DFT results

Crystal; Symmetry; Method; Strain ε of the best symmetry-retaining coincidence lattice with Si(111) [%]; Minimal coincident interface area (MCIA) with Si(111) at 2% tolerance [Å²]; Epitaxial strain on Si(111) (best simple symmetry-preserving lattice match) [%]; Misfit strain for the best simple lattice match to Si(111) [%]
BeKAs; #194; DFT (r2SCAN); 0.7; 13; 0.7; 0.7